Q: What does HSE06-D3(BJ)//r2SCAN+rVV10 with a ωB97M-V cluster correction give for the etch step (*NH)Si(CH3)3 + H2O(g) → *NH2 + Si(CH3)3(OH)(g) (H2O breaking the last Si-N back bond) on low-cristobalite SiO2(101) carrying 4.9 single silanol (≡Si–OH) sites per nm² (1.63 nm² supercell) (remark: not checked against measurements; a better way to the gas may need less)?
A: The desorption energy of the gas-phase product is 0.67 eV.